## Ca2Ni0.25Co0.75WO6 (P21/c), disordered solid solution
r²SCAN+U results
mean separation between nearest-neighbor nickel and oxygen atoms: 2.08 Å
mean separation between nearest-neighbor cobalt and oxygen atoms: 2.10 Å

## Sc0.733Y0.267Se (Fm-3m), random alloy
DFT (r2SCAN) results
mean separation between nearest-neighbor scandium and selenium atoms: 2.75 Å
mean separation between nearest-neighbor yttrium and selenium atoms: 2.83 Å

## Ni0.25Fe0.75MoO4 (P2/c), random alloy
r²SCAN+U results
mean separation between nearest-neighbor nickel and oxygen atoms: 2.07 Å
mean separation between nearest-neighbor iron and oxygen atoms: 2.11 Å

## NiRh0.5Mn0.5F6 (R-3), disordered solid solution
r²SCAN+U results
mean separation between nearest-neighbor manganese and fluorine atoms: 1.82 Å
mean separation between nearest-neighbor rhodium and fluorine atoms: 1.92 Å

## Sc0.5In1.5Si2O7 (C2/m), random alloy
DFT (r2SCAN) results
mean separation between nearest-neighbor scandium and oxygen atoms: 2.13 Å
mean separation between nearest-neighbor indium and oxygen atoms: 2.18 Å

## Ge0.625Sn0.375Se (Pnma), random alloy
r²SCAN+rVV10 results
mean separation between nearest-neighbor germanium and selenium atoms: 2.57 Å
mean separation between nearest-neighbor tin and selenium atoms: 2.76 Å

## Sr2V0.75Ti0.25O4 (I4/mmm), random alloy
r²SCAN+U results
mean separation between nearest-neighbor vanadium and oxygen atoms: 1.94 Å
mean separation between nearest-neighbor titanium and oxygen atoms: 1.96 Å

## Cd0.745Zn0.255S (F-43m), disordered solid solution
DFT (r2SCAN) results
mean separation between nearest-neighbor zinc and sulfur atoms: 2.36 Å
mean separation between nearest-neighbor cadmium and sulfur atoms: 2.54 Å